{"formula": "RbKNaP", "sg": "F-43m", "xc": "MACE-MPA-0 (machine-learned potential)", "G_Hill [GPa]": 3.77, "isotropic Young's modulus in the Voigt–Reuss–Hill (VRH) scheme [GPa]": 10.70, "elastic stiffness constant C11 [GPa]": 32.90, "elastic stiffness constant C12 [GPa]": 16.47, "elastic stiffness constant C44 [GPa]": 2.10, "Poisson's ratio (Hill)": 0.419}
{"formula": "Cu2ZnSiSe2Te2", "sg": "C2", "xc": "PET-OMat-S (machine-learned potential)", "G_Hill [GPa]": 26.16, "isotropic Young's modulus in the Voigt–Reuss–Hill (VRH) scheme [GPa]": 67.83, "Poisson's ratio (Hill)": 0.296, "isotropic aggregate V_P [km s⁻¹]": 4.096, "isotropic aggregate V_S [km s⁻¹]": 2.204, "Θ_D (elastic) [K]": 252.5}
{"formula": "In4Bi3Sb", "sg": "P-43m", "xc": "PET-OMAD-S (machine-learned potential)", "G_Hill [GPa]": 16.56, "isotropic Young's modulus in the Voigt–Reuss–Hill (VRH) scheme [GPa]": 43.43, "highest zone-center phonon frequency of the computed cell [cm⁻¹]": 160.4, "mixing energy relative to InSb and InBi in the F-43m structure [meV per atom]": 3.291, "Poisson's ratio (Hill)": 0.311, "isotropic aggregate V_P [km s⁻¹]": 2.988}
{"formula": "WCu4", "sg": "I4/mmm", "xc": "PET-MAD-S 1.6 (machine-learned potential)", "G_Hill [GPa]": 63.57, "isotropic Young's modulus in the Voigt–Reuss–Hill (VRH) scheme [GPa]": 169.4, "elastic stiffness constant C11 [GPa]": 273.6, "elastic stiffness constant C12 [GPa]": 103.7, "elastic stiffness constant C13 [GPa]": 151.3, "elastic stiffness constant C33 [GPa]": 175.8}
{"formula": "Cd2I3Cl3", "sg": "C2", "xc": "N12", "G_Hill [GPa]": 1.37, "isotropic Young's modulus in the Voigt–Reuss–Hill (VRH) scheme [GPa]": 3.26, "highest zone-center phonon frequency of the computed cell [cm⁻¹]": 265.1, "Poisson's ratio (Hill)": 0.191, "isotropic aggregate V_P [km s⁻¹]": 1.119, "isotropic aggregate V_S [km s⁻¹]": 0.692}
{"formula": "Sr2Mg3O5", "sg": "Immm", "xc": "DFT (r2SCAN)", "G_Hill [GPa]": 68.69, "isotropic Young's modulus in the Voigt–Reuss–Hill (VRH) scheme [GPa]": 171.9, "Poisson's ratio (Hill)": 0.251, "isotropic aggregate V_P [km s⁻¹]": 6.996, "isotropic aggregate V_S [km s⁻¹]": 4.033}
{"formula": "Al2PAs", "sg": "R-3m", "xc": "GFN1-xTB (tight binding)", "G_Hill [GPa]": 37.57, "isotropic Young's modulus in the Voigt–Reuss–Hill (VRH) scheme [GPa]": 98.64, "elastic stiffness constant C11 [GPa]": 134.7, "elastic stiffness constant C12 [GPa]": 59.27, "elastic stiffness constant C13 [GPa]": 69.94, "elastic stiffness constant C33 [GPa]": 122.9}
{"formula": "Ba4SrO5", "sg": "I4/m", "xc": "rigid-ion Morse (force field)", "G_Hill [GPa]": 30.96, "isotropic Young's modulus in the Voigt–Reuss–Hill (VRH) scheme [GPa]": 79.24, "elastic stiffness constant C11 [GPa]": 126.7, "elastic stiffness constant C12 [GPa]": 34.82, "elastic stiffness constant C13 [GPa]": 18.83, "elastic stiffness constant C33 [GPa]": 140.8}
{"formula": "TiCuZnSn", "sg": "Pmmm", "xc": "PET-OMAD-S (machine-learned potential)", "G_Hill [GPa]": 57.58, "isotropic Young's modulus in the Voigt–Reuss–Hill (VRH) scheme [GPa]": 147.1, "Poisson's ratio (Hill)": 0.277, "isotropic aggregate V_P [km s⁻¹]": 4.865, "isotropic aggregate V_S [km s⁻¹]": 2.700, "Θ_D (elastic) [K]": 358.9}
{"formula": "Sn2Ta3SbO12", "sg": "P1", "xc": "MACE-MPA-0 (machine-learned potential)", "G_Hill [GPa]": 57.97, "isotropic Young's modulus in the Voigt–Reuss–Hill (VRH) scheme [GPa]": 145.2, "highest zone-center phonon frequency of the computed cell [cm⁻¹]": 860.1, "mixing energy relative to SnSb2O6 and SnTa2O6 in the C2/c structure [meV per atom]": -4.726, "Poisson's ratio (Hill)": 0.253, "isotropic aggregate V_P [km s⁻¹]": 4.840}
{"formula": "MgAuPd2", "sg": "P4/mmm", "xc": "EAM (force field)", "G_Hill [GPa]": 31.01, "isotropic Young's modulus in the Voigt–Reuss–Hill (VRH) scheme [GPa]": 86.44, "elastic stiffness constant C11 [GPa]": 158.0, "elastic stiffness constant C12 [GPa]": 111.8, "elastic stiffness constant C13 [GPa]": 132.7, "elastic stiffness constant C33 [GPa]": 158.9}
{"formula": "vanadium diarsenide", "sg": "C2/m", "xc": "DFT (r2SCAN)", "G_Hill [GPa]": 100.9, "isotropic Young's modulus in the Voigt–Reuss–Hill (VRH) scheme [GPa]": 240.2, "Poisson's ratio (Hill)": 0.191, "isotropic aggregate V_P [km s⁻¹]": 6.169, "isotropic aggregate V_S [km s⁻¹]": 3.813, "Θ_D (elastic) [K]": 496.6}
{"formula": "CuPtAg4", "sg": "C2/m", "xc": "PET-MAD-S 1.6 (machine-learned potential)", "G_Hill [GPa]": 43.14, "isotropic Young's modulus in the Voigt–Reuss–Hill (VRH) scheme [GPa]": 115.1, "Poisson's ratio (Hill)": 0.334, "isotropic aggregate V_P [km s⁻¹]": 3.817, "isotropic aggregate V_S [km s⁻¹]": 1.904, "Θ_D (elastic) [K]": 252.2}
{"formula": "Ga4Te3Se", "sg": "Pm", "xc": "rVV10", "G_Hill [GPa]": 14.99, "isotropic Young's modulus in the Voigt–Reuss–Hill (VRH) scheme [GPa]": 37.94, "highest zone-center phonon frequency of the computed cell [cm⁻¹]": 266.6, "mixing energy relative to GaSe and GaTe in the R3m structure [meV per atom]": 13.07, "Poisson's ratio (Hill)": 0.265}
{"formula": "Na2LiRhCl6", "sg": "R3", "xc": "vdW-DF", "G_Hill [GPa]": 9.32, "isotropic Young's modulus in the Voigt–Reuss–Hill (VRH) scheme [GPa]": 23.74, "elastic stiffness constant C11 [GPa]": 37.61, "elastic stiffness constant C12 [GPa]": 12.78, "elastic stiffness constant C13 [GPa]": 9.02}
{"formula": "Sc2NiP", "sg": "Amm2", "xc": "PET-OMat-S (machine-learned potential)", "G_Hill [GPa]": 61.11, "isotropic Young's modulus in the Voigt–Reuss–Hill (VRH) scheme [GPa]": 154.1, "Poisson's ratio (Hill)": 0.261, "isotropic aggregate V_P [km s⁻¹]": 6.529, "isotropic aggregate V_S [km s⁻¹]": 3.712, "Θ_D (elastic) [K]": 479.6}